Compound & Case & Method & Remark & ¹¹⁵In quadrupolar coupling constant C_Q [MHz] & Electric-field-gradient (EFG) asymmetry η \\
\hline
a-InGaZnO4 at a low density of 5.53 g/cm³ & In atom (bonded to 6 O; to 5 O without the defect; 3.63 Å from the defect) at an O vacancy (charge 0; the missing O was bonded to 1 In, 2 Ga and 1 Zn; nearest metals Ga at 1.7 Å, Zn at 1.8 Å, In at 2.4 Å, Ga at 2.5 Å and Ga at 3.4 Å) & r2SCAN meta-GGA & such values missed their lab check, which had only other elements; a learned potential made the glass & 192 & 0.73 \\